Simulation summary

AlInAs2(001) [zincblende (100)] covered by InP(100), lattice match 4 was studied in r²SCAN+rVV10, where its interface dipole barrier equals -0.19 eV. Ra4YIr3O12 (space group #166) was studied in HSE06, where its calculated band gap equals 1.03 eV.